niobium molybdenum nitride (Nb3MoN4) [P-6m2], neutral Mo antisite on the Nb site (Mo_Nb) (site 2 of 2), 32 atoms per supercell, pure elements as reference | AM05 (remark: doubtful: it includes the strain energy of another functional's geometry) | formation enthalpy: 1.93 eV
zinc hafnium tin oxide (Zn4HfSnO8) [P2/m], neutral O monovacancy (V_O) (next to 2 Hf and 2 Zn), 28 atoms per supercell, pure elements as reference | HSE06 (remark: doubtful: it includes the strain energy of another functional's geometry) | formation enthalpy: 5.42 eV
tantalum niobium titanium carbide (Ta4Nb2TiC7) [Cm], neutral Nb monovacancy (V_Nb) (site 1 of 2), 42 atoms per supercell, pure elements as reference | r2SCAN (remark: doubtful) | formation enthalpy: 3.76 eV
radium palladium oxide (RaPdO2) [Cmcm], neutral Pd monovacancy (V_Pd), 32 atoms per supercell, pure elements as reference | r2SCAN | formation enthalpy: 1.26 eV
scandium indium gallium nitride (Sc2In2GaN5) [R-3m], neutral In antisite on the Sc site (In_Sc), 30 atoms per supercell, pure elements as reference | PBEsol | formation enthalpy: 4.65 eV
hafnium platinum selenide (HfPt4Se10) [P-3m1], neutral Se interstitial (Se_i), 45 atoms per supercell, pure elements as reference | r2SCAN+D3(BJ) | formation enthalpy: 1.41 eV
niobium molybdenum silicide (Nb2Mo3Si10) [Fmmm], neutral Si antisite on the Mo site (Si_Mo) (site 1 of 2), 45 atoms per supercell, pure elements as reference | PBEsol | formation enthalpy: 3.79 eV
intermetallic NbRhPtZn [I-4m2], neutral H interstitial (H_i), 32 atoms per supercell, pure elements as reference | MS1 (remark: doubtful: it includes the strain energy of another functional's geometry) | formation enthalpy: 0.75 eV
Sn2Ge6SeTe7 [P1], neutral Sn interstitial (Sn_i), 32 atoms per supercell, pure elements as reference | r2SCAN (remark: doubtful: it includes the strain energy of another functional's geometry) | formation enthalpy: 2.85 eV
indium gallium aluminum arsenide (In3Ga3AlAs7) [P1], neutral As monovacancy (V_As) (site 4 of 7), 28 atoms per supercell, pure elements as reference | MACE-MPA-0 (machine-learned potential) | formation enthalpy: 2.36 eV
BeLa3CrS7 [P63], neutral S vacancy (site 2 of 3), 24-atom cell, from the pure elements | HSE06 (remark: not the ground state) | formation enthalpy: 2.59 eV
intermetallic CaPtGa [P-6m2], neutral B interstitial (B_i), 36 atoms per supercell, pure elements as reference | r2SCAN+SOC (remark: doubtful: it includes the strain energy of another functional's geometry) | formation enthalpy: 0.65 eV